First-principles data

- Ta2W2SSe7 (space group Pm): PET-OMat-S (machine-learned potential) (remark: doubtful: it includes the strain energy of another functional's geometry) E_form -0.68 eV per atom
- CaCd2Sb2 (space group P-3m1), (10-11) surface, 7.1 Å film: PBE+D3(BJ) CBM depth below vacuum 3.65 eV
- VTaC2 (space group R-3m): PET-MAD-S 1.6 (machine-learned potential) E_form -0.65 eV per atom
- monoclinic ordered Mo0.5W0.5S2 (space group C2/m), sheet, 2-layer-thick film: AM05 CBM depth below vacuum 4.13 eV
- orthorhombic ordered In0.5Al0.5Bi(010) surface (space group Amm2), 9.1 Å thick film: PBE+D3(BJ) calculated electronic band gap 0.00 eV
- L12 Cu3Au (space group Pm-3m), neutral Au-on-Cu antisite, 32-atom cell: GGA-PBEsol density of states within about 0.4 eV of the Fermi energy 0.292 states/eV per atom
- orthorhombic MgCdHgTe3 (space group Imm2), neutral missing Hg atom (v_Hg), cell size N_atoms = 30: rev-vdW-DF2 calculated largest gap near EF 0.703 eV, calculated energy gap between occupied and unoccupied states 0.000 eV
- Ga2AlAs3 (space group Imm2), (100) surface, 8.1 Å film: PBEsol+D3(BJ) CBM depth below vacuum 3.95 eV